Simulation summary

We ran hybrid DFT (HSE06) on a C vacancy near the interface of SiO2 on 4H-SiC(1-100) (2.0 Å into the 4H-SiC from interface 1, at a site bonded to 4 Si) (remark: one site in one model; shallow levels aren't counted; the defect moves or rebonds away from this site; includes a wider rearrangement of the stack) and found that its stable charge state q at E_F = E_V (4H-SiC) is 2 e and its stable charge state for E_F at the 4H-SiC conduction band minimum is -2 e. When Cl occupying the oxygen site in amorphous 2:3:1 In-Ga-Zn oxide (O site originally coordinated by two Ga at 1.85 and 2.02 Å and one In at 2.09 Å) is calculated with DFT (r2SCAN) (remark: a learned potential made the glass; not checked against measurements; one site in one model), the Fermi level, counted upwards from the conduction band minimum, at which the ion takes two electrons and parts into a neutral O vacancy and a distant ion (charge +1) is 0.60 eV. We ran PBEsol on HSE06 geometries on Cd replacing Al in alpha-alumina (No. 167) (charge 0, spin 1/2, about C1 symmetry, nucleus: O with 3 Al at 1.82 to 1.95 Å and 1 Cd at 2.23 Å, 2.67 Å from the atom with the most spin) and found that its isotropic part of the ¹⁷O hyperfine tensor is -3.44 MHz, its axial component of the ¹⁷O hyperfine tensor, (A∥ − A_iso)/2 is -10.5 MHz and its Voronoi spin population of the atom is 0.065 electrons. We ran DFT (r2SCAN) on a pair made of Na replacing Ca and Na replacing Ca in fluorite calcium fluoride (lowest-energy structure taken separately for each charge) (remark: the spin is unsure; the supercell may bias an open shell's anisotropy; not checked against measurements) and found that its lowest (most negative or least positive) strain derivative of the formation energy among defect orientations, (001) biaxial tension, charge state +1, Fermi level at the valence band maximum is -189 meV/%, its upper bound over defect orientations of the formation energy change per unit tensile biaxial strain in the (001) plane, charge +1, Fermi level at VBM is 36 meV/%, its minimum ∂E_form/∂ε over orientations, uniaxial tension along [110] with lateral relaxation, charge state +1, Fermi level at E_v is -64 meV/% and its maximum strain derivative of the defect formation energy over orientations, uniaxial tension along [110], charge state +1, Fermi level at the VBM is 10 meV/%. When the reaction AlH(CH3)2* → AlH(CH3)* + CH3* on Al/Ni-terminated NiAl(110) precovered with 1.2 iPr-amd per nm² (1.64 nm² cell, iPr-amd: N,N'-diisopropylacetamidinate) is calculated with optB88-vdW//rev-vdW-DF2 (remark: the same calculation in rev-vdW-DF2 missed its lab check on clean surfaces' barriers), the energy barrier for the surface reaction from the adsorbed initial state is 0.50 eV, the reverse activation barrier from the separately adsorbed products is 0.14 eV and the E_TS relative to the gas-phase reactant is -1.26 eV. When the elementary step BH₃* + Cl* ⟶ BH₂* + HCl* on Cl-precovered Ru(0001) at 5.9 Cl per nm² (1.02 nm² of surface per periodic cell) is calculated with rev-vdW-DF2 (remark: this method missed its lab check on clean surfaces' barriers), the reaction barrier referenced to the separately adsorbed reactants is 1.72 eV and the reverse activation barrier from the separately adsorbed products is 1.00 eV. When a Ga atom (bonded to 3 Cu of the surface) of reacted GaI3 (split into GaI (on Cu) and 2 × I (on Cu)) on adsorbate-free Cu(111) (adsorbed at a surface density of 1.14 × 10¹⁴ per cm²) is calculated with RPBE ΔSCF on r2SCAN+rVV10 geometries (remark: not checked against measurements; other products may be lower), the XPS chemical shift of Ga 2p3/2 vs. Ga bonded to 3 I in GaI₃(g) (adsorbate-free surface work function added) is -3.66 eV. When the reaction N-H* + W(NtBu)2(NMe2)2 → N-W(NtBu)(NHtBu)(NMe2)2* (addition across a double bond) on β-Si₃N₄(0001) terminated with 6.0 NH₂ and 6.0 NH groups per nm² (calculated in a cell of 1.50 square nanometers) is calculated with RPBE//r2SCAN+rVV10 (remark: not checked against measurements), the adsorption energy prior to reaction (negative values indicate binding) is 0.56 eV, the E_rxn of the product vs. separated reactants is 2.84 eV and the ΔE from the isolated reactants to the product at the lowest-energy site found is 2.40 eV. We ran PBEsol ΔSCF on HSE06+D3(BJ) geometries on a Hf atom (bonded to 6 O at 1.99 to 2.21 Å and 1 Cl at 2.64 Å; bonded to the added Cl; 2.3 Å into the amorphous HfO2 from the interface) at an O dangling bond (backed by two Hf) with Cl in place of the O (charge 0; 0.9 Å into the amorphous HfO2 from the interface) in a stack of 1L WSe₂ covered by amorphous HfO₂ (remark: atoms' shifts narrowly missed their lab check; one small model of the interface; the frozen core made Hf's shifts 21% too large in test molecules) and found that its ΔBE(Hf 4f) vs. the interior mean of defect-free amorphous HfO₂ is -0.10 eV, its Hf 4f initial-state shift with respect to the average binding energy in the interior of the amorphous HfO₂ without the defect is 0.01 eV and its core-hole relaxation contribution to the Hf 4f chemical shift vs. the defect-free a-HfO₂ interior average is -0.11 eV. When the Ag interstitial in nickel disilicide (NiSi₂) (No. 225) is calculated with PBEsol on r2SCAN geometries (remark: not checked against measurements; it pushes an atom of Si off its site), the solution energy of Ag relative to bulk Ag is 3.99 eV. When an O atom (bonded to 1 Ga and 2 Zn; to 1 Ga and 3 Zn without the defect; 1.65 Å from the defect) at interstitial H (charge +1; as a hydroxyl; nearest metals Zn at 2.4 Å, Zn at 2.6 Å, Zn at 2.8 Å, Ga at 2.9 Å and In at 3.0 Å) in amorphous In-Ga-Zn oxide (In:Ga:Zn = 1:1:2) is calculated with HSE06 on r2SCAN geometries (remark: such values missed their lab check; a learned potential made the glass; includes a lasting rearrangement of the glass; the sign means little, as η is near 1), the ¹⁷O quadrupole coupling constant (C_Q) is -3.02 MHz. When Cl-doped 2H-MoS₂ (P63/mmc, 6.25% of S sites substituted, 2.3×10²¹ cm⁻³) (bulk layered crystal, periodic array of neutral dopants, at the undoped r2SCAN+rVV10 lattice, a competing form, site symmetry m) is calculated with r2SCAN+rVV10 (remark: not checked against measurements), the relative energy ΔE with respect to the lowest-energy configuration of site symmetry 3m is 0.00 eV, the avg. NN bond length at the Cl atom is 2.568 Å, the length of the shortest bond to chlorine is 2.484 Å, the maximum Cl–ligand bond length is 2.736 Å, the displacement of the Cl atom from its ideal lattice site is 0.24 Å and the magnetic moment per dopant atom is 0.99 Bohr magnetons. When a pair made of Fe replacing Ga and S replacing O in beta-gallium oxide (charge +2, spin 5/2, on the O site with 3 Ga at a mean 1.91 Å and the Ga site with 6 O at a mean 2.00 Å, about C1 symmetry, nucleus: O with 3 Ga at 1.89 to 2.07 Å and 1 Fe at 2.10 Å, 2.1 Å from the atom with the most spin) is calculated with r2SCAN on HSE06 geometries, the ¹⁷O quadrupole coupling constant is -2.18 MHz and the Voronoi spin population of the atom is 0.082 electrons. We ran HSE06 on r2SCAN geometries on an O atom (bonded to 2 Ga and 1 Zn; 3.58 Å from the defect) at an O vacancy holding one H (charge +1; as H on metal; the missing O was bonded to 1 Ga and 2 Zn; nearest metals Ga at 1.7 Å, Zn at 1.9 Å, Zn at 3.3 Å, Zn at 3.3 Å and Ga at 3.3 Å) in a-GaZnO (Ga:Zn = 1:2) (remark: such values missed their lab check; a learned potential made the glass) and found that its ¹⁷O quadrupole coupling constant (C_Q) is 5.02 MHz. When InHCl₂ + AlH₃ → InH₂Cl + AlH₂Cl (gas-phase ligand exchange) is calculated with PW6B95-D3(BJ)//ωB97X-D3(BJ) (remark: not checked against measurements), the ΔH_r(T = 298 K) is -55.0 kJ/mol. We ran DFT (r2SCAN) on Hf-doped InGaZnO₄ (R3m, 4% of Zn sites, 4.9×10²⁰ cm⁻³) (Ga and Zn ordered into separate layers, periodic impurities in the neutral charge state, lattice vectors from r2SCAN before doping, SOC off) (remark: the same calculation in HSE06 missed its lab check) and found that its computed dopant-induced band-gap change ΔE_g between host-derived band edges is -0.007 eV. We ran PBEsol ΔSCF on HSE06 geometries on a Ga atom (bonded to 3 N at 2.00 to 2.01 Å; 0.0 Å from the defect's centre; 0.7 Å into the GaN from the interface) at a Ga dangling bond (backed by three N) (charge 0; spin moment 1 μB; 0.7 Å into the GaN from the interface) in a stack of SiO2 on GaN(1-100) (remark: atoms' shifts narrowly missed their lab check; one small model of the interface; the mean of any spin-split line) and found that its Ga 2p BE shift vs. the same atom without the defect is 0.06 eV. We ran ωB97M-V//r2SCAN+rVV10 on SiHMe3 adsorbed on bare GaAs(110) (coverage 0.74 × 10¹⁴ cm⁻², molecular state) (remark: the same calculation in r2SCAN+rVV10 missed its lab check) and found that its energy of adsorption, negative when adsorption is favorable is -0.72 eV. We ran DFT-PBEsol on the band of the bend of OH bonded to Si (mixed with the Si-O stretch of OH bonded to Si; the lower in wavenumber of 2 such; one mode per cell) at the reacting site after the step O-H* + SiMe3(OEt) → O-SiMe2(OEt)* + CH4 on α-cristobalite SiO₂(101) with a single-silanol density of 4.9 nm⁻² (cell covering 1.6 square nanometres) (remark: such values missed their lab check in r2SCAN+rVV10; the product may have lower forms) and found that its harm. freq. is 876 cm^-1. We ran HSE06-D3(BJ)//r2SCAN+rVV10 on the reaction O-AlEt2* + H2O → O-AlEt(OH)* + C2H6 (co-reactant's ligand exchange; following O-H* + AlEt3 → O-AlEt2* + C2H6; the grafted Al is bonded to one O and one OH of the surface) on hydroxylated monoclinic HfO₂(-111) surface bearing 2.3 terminal OH and 2.3 bridging OH per nm² (calculated in a cell of 1.31 square nanometers) (remark: not checked against measurements) and found that its adsorption energy prior to reaction (negative values indicate binding) is -1.34 eV, its ΔE from infinitely separated reactants to infinitely separated products is -2.07 eV, its ΔE_rxn (separated reactants → separated products, best site found) is -2.14 eV, its energy of reaction with all products still adsorbed, relative to the isolated reactants is -2.49 eV and its gaseous product desorption energy is 0.42 eV. We ran HSE06 on r2SCAN geometries on AlAs (F-43m) with Te replacing 3.12% of the As atoms (6.8×10²⁰ cm⁻³) (periodically repeated neutral dopants, lattice constants fixed at the undoped r2SCAN values, no SOC) (remark: this method missed its lab check) and found that its computed carrier-induced bandgap shift at matched electron density (undoped host, uniform neutralising background) is -0.037 eV, its optical mass of the pristine host at the same free-electron density with compensating jellium is 0.393 m_0 and its unscreened plasma energy ħω_p of the undoped host at the same electron density in jellium is 1.55 eV. We ran PBE0-D3(BJ)/SMD//B3LYP-D4 on the aqueous cleavage of the Si-Si bond of SiH(OH)2-SiH3 (a cluster model of silicon) by HF2⁻ with NH4⁺ (3 further explicit waters, etchant at 1 mol/L, its parts already together, associative path) (remark: this method missed its lab check) and found that its activation free energy at 25 °C (largest rise from the reactants or any earlier minimum) is 59.9 kJ/mol and its per-bond log10 TST rate (rate in s⁻¹) for 1 M preassociated etchant at T = 25 °C is 2.3. When a surface Ti atom (bonded to 5 O, and to O of the adsorbate; 1.5 Å below the adsorbate-free surface's top heavy atom) beside the adsorbed product of the step O-Ti(OtBu)3* + H2O → O-Ti(OH)(OtBu)2* + tBuOH (earlier: Ti(OtBu)4 binds at O-H and loses OtBu as tBuOH) on hydroxylated anatase TiO₂(001) surface (4.7 terminal OH/nm²) (adsorbed at a surface density of 0.78 × 10¹⁴ per cm²) is calculated with PBEsol ΔSCF on r2SCAN+rVV10 geometries (remark: its lab check passed, but had no case like this; the real surface's full reconstruction is left out; its calibration, in a metal, may not carry over; the product may have lower forms; less sure for a transition metal in a compound), the E_B(Ti 2p3/2) (adsorbate-free surface E_vac = 0, calibrated to one experimental line) is 462.94 eV. We ran DFT (r2SCAN) on an O atom (bonded to 1 Ga and 3 Zn; 3.59 Å from the defect) at an O vacancy (charge +2; the missing O was bonded to 2 Ga and 1 Zn; nearest metals Zn at 1.6 Å, Ga at 2.2 Å, Ga at 2.6 Å, Zn at 3.2 Å and Ga at 3.3 Å) in a-GaZnO (Ga:Zn = 1:1) (remark: not checked against measurements; a learned potential made the glass; includes a lasting rearrangement of the glass; without the cell's charged background, about 0.2 eV higher per unit of positive charge; with the core hole its sign may differ) and found that its initial-state O 1s binding energy relative to the average for oxygen in the defect-free film is 0.52 eV and its ΔE_B(O 1s, initial state) with respect to the same site in the defect-free cell is 0.06 eV.